When the band of the bend of OH bonded to C and Hf (mixed with the wag of CH2 bonded to C and O; twist of CH2 bonded to C and O; the higher in wavenumber of 2 such; one mode per cell) at the reacting site after the step O-HfCl3* + glycol → O-HfCl2(OCH2CH2OH)* + HCl (earlier: HfCl4 binds at O-H and loses Cl as HCl) on α-cristobalite SiO2(101) slab bearing 4.9 single silanols (≡Si-OH) per square nanometer of surface (1.6 nm² cell) is calculated with r2SCAN+rVV10 (remark: such values missed their lab check in r2SCAN+rVV10; the product may have lower forms), the harmonic vibrational frequency is 1195 cm-1.